Calculated properties

formula, symmetry, case, functional, 50% quantile of the κL-weighted phonon frequency distribution [cm⁻¹], 90% quantile of the κL-weighted phonon frequency distribution [cm⁻¹]
Gd3SbO7, Cmcm, temp. 300 K, r2SCAN meta-GGA, 66, 379
YGe3, Cmcm, at 300 K, r2SCAN meta-GGA, 77, 157